First-principles data

## tetragonal Sr2SbBr (space group I4_1/amd), (101) slab, slab thickness = 5.8 Å
r²SCAN+D4+SOC results
calculated bandgap energy: 1.56 eV